amorphous oxide with a metal composition of In:Ga:Zn = 1:3:6, Zn atom (bonded to 4 O at 1.89 to 2.06 Å), quenched, defect-free, sample ID 5 / r2SCAN (remark: such values missed their lab check; a learned potential made the glass) / ⁶⁷Zn NMR quadrupolar coupling parameter C_Q: 24.9 MHz / quadrupolar asymmetry: 0.52
amorphous Ga-Zn mixed oxide with a molar Ga-to-Zn ratio of 1:5, Zn atom (bonded to 4 O at 1.87 to 2.17 Å), quenched, defect-free, sample ID 6 / HSE06 on r2SCAN geometries (remark: such values missed their lab check; a learned potential made the glass) / ⁶⁷Zn NMR quadrupolar coupling parameter C_Q: 36.0 MHz
amorphous oxide with a metal composition of In:Ga:Zn = 1:2:1, Zn atom (bonded to 4 O; 3.27 Å from the defect) at an O vacancy (charge 0; the missing O was bonded to 1 In and 2 Ga; nearest metals Ga at 1.5 Å, Ga at 1.6 Å, In at 2.3 Å, Zn at 2.9 Å and Zn at 2.9 Å) / LAK on r2SCAN geometries (remark: such values missed their lab check; a learned potential made the glass) / ⁶⁷Zn NMR quadrupolar coupling parameter C_Q: 24.6 MHz
amorphous In-Zn oxide (In:Zn = 1:5), Zn atom (bonded to 4 O at 1.93 to 2.00 Å), defect-free, quenched sample 5 / HSE06 on r2SCAN geometries (remark: such values missed their lab check; a learned potential made the glass) / ⁶⁷Zn NMR quadrupolar coupling parameter C_Q: -17.0 MHz